Calculated properties

At the r²SCAN level, CdCuAgSiS₄ (Pc) shows an enthalpy of formation of -0.6 eV per atom.